Q: What does r2SCAN+rVV10 give for SrZnSbI in R-3m, #166?
A: The effective mass of electrons in the (001) plane is 0.064 m_0.

Task: estimate the r²SCAN result for Cs4La3YO8 in R-3m, #166.
Answer: effective mass of electrons in the (001) plane 0.50 m_0 and m_e* along c 0.78 m_0

Q: What does r2SCAN+U give for BaWF7 in P21/m?
A: The electron effective mass m_e* at 12° to [10−1] is 4.8 m_0, the m_e*[010] is 8.2 m_0 and the effective mass of conduction electrons along a direction inclined 23° to the reciprocal lattice vector a* is 14 m_0.

Task: estimate the r2SCAN+rVV10 result for Na2LiPaSe4 in P2/m, #10.
Answer: m_e*[010] 4.4 m_0 and m_e* along [101] 12 m_0

Task: estimate the r²SCAN result for Li2Ti6O13 in C2/m, #12.
Answer: electron mass 2° off the a-axis 6.7 m_0 and m_e*[010] 7.3 m_0

Task: estimate the r2SCAN+rVV10 result for KTl2BS3 in P2_1/m, #11.
Answer: m_e*[010] 0.23 m_0, effective mass of electrons at an angle of 15° to the normal of the ab plane 1.1 m_0 and electron mass 15° off the a-axis 2.5 m_0

Q: What does r2SCAN+rVV10 give for C14H10N4O4 in P-1, #2?
A: The effective mass of conduction electrons along a direction inclined 6° to the reciprocal lattice vector a* is 3.0 m_0, the conduction-band effective mass at 6° to the b direction is 7.1 m_0 and the effective mass of electrons at an angle of 5° to the normal of the ab plane is 38 m_0.

Task: estimate the r²SCAN result for CaLa2TiO6 in P2_1/c, #14.
Answer: m_e*[010] 1.8 m_0, electron effective mass along a direction 11° from [001] 2.7 m_0 and effective mass of conduction electrons along a direction inclined 11° to the reciprocal lattice vector a* 3.5 m_0

Q: What does r²SCAN give for NaAcW2O8 in I-4, #82?
A: The effective mass of electrons in the (001) plane is 1.7 m_0.

Task: estimate the r2SCAN+U result for FeIn2TiO6 in P1.
Answer: electron mass 14° off the a-axis 0.38 m_0, electron effective mass m_e* at 17° to [110] 0.39 m_0 and effective mass of electrons at an angle of 5° to the normal of the ab plane 0.54 m_0

Task: estimate the r²SCAN result for V2Ir2GeSi in Pm.
Answer: m_e* along [101] 0.45 m_0, m_e* along [10−1] 0.48 m_0 and m_e*[010] 0.48 m_0

Q: What does r²SCAN give for K3Ac3NpO8 in R-3m, #166?
A: The effective mass of electrons in the (001) plane is 3.0 m_0 and the m_e* along c is 4.4 m_0.